First-principles data

Q: What does DFT (PBEsol) give for a neutral Cs vacancy in CsLaIn2Br6 (R3) (40-atom cell, from the pure elements)?
A: The E_form is 3.3 eV.

Task: estimate the r2SCAN+rVV10 result for a P_Co× center in KH₂CoPO₅ (Pmn2₁, No. 31) (40-atom cell, from the pure elements) (remark: doubtful: it includes the strain energy of another functional's geometry).
Answer: E_form 2.3 eV

Task: estimate the MACE-MPA-0 (machine-learned potential) result for a Co_Cu× center in CoNi₂Cu (P4/mmm, No. 123) (32-atom cell, from the pure elements).
Answer: E_form 0.3 eV

Task: estimate the r2SCAN meta-GGA result for a Se_Te× center in ordered ScTe₀.₅Se₀.₅ (P6̄m2, No. 187) (48-atom cell, from the pure elements).
Answer: E_form -0.9 eV

Q: What does DFT (PBEsol) give for a V_Se× center (next to 1 Cd, 1 Hg and 2 Pb) in PbCd₂Hg₂Se₅ (P1, No. 1) (30-atom cell, from the pure elements)?
A: The E_form is 1.2 eV.

Q: What does MACE-MPA-0 (machine-learned potential) give for an Oᵢ× center in Ti₅Si₃N (P6₃/mcm, No. 193) (36-atom cell, from the pure elements)?
A: The E_form is -2.1 eV.

Task: estimate the PET-OMat-S (machine-learned potential) result for a Ga_Sb× center (site 1 of 2) in ordered GaP₀.₅Sb₀.₅ (P1, No. 1) (32-atom cell, from the pure elements).
Answer: E_form 1.1 eV

Task: estimate the PET-OMat-S+D3(BJ) (machine-learned potential) result for a Hᵢ× center in Cd₂Hg₂STe₃ (Pmm2, No. 25) (32-atom cell, from the pure elements).
Answer: E_form 0.4 eV

Task: estimate the HSE06 hybrid DFT result for an Al_Cu× center in Ag₂CuAl₂ (Imm2, No. 44) (35-atom cell, from the pure elements) (remark: doubtful: it includes the strain energy of another functional's geometry).
Answer: E_form 0.1 eV

Q: What does MACE-MPA-0 (machine-learned potential) give for a V_N× center (site 1 of 3) in ZrNb₂N₃ (P6̄m2, No. 187) (48-atom cell, from the pure elements)?
A: The E_form is 2.2 eV.

Q: What does WC give for a V_P× center (site 1 of 4) in PbP₂O₆ (P2₁/c, No. 14) (72-atom cell, from the pure elements) (remark: doubtful: it includes the strain energy of another functional's geometry)?
A: The E_form is 10.2 eV.

Q: What does BEEF-vdW give for a neutral Ti-on-Al antisite (next to 3 Al, 12 Co and 1 Ti) in TiNbCo8Al2 (P3m1) (36-atom cell, from the pure elements) (remark: doubtful: it includes the strain energy of another functional's geometry)?
A: The E_form is -0.4 eV.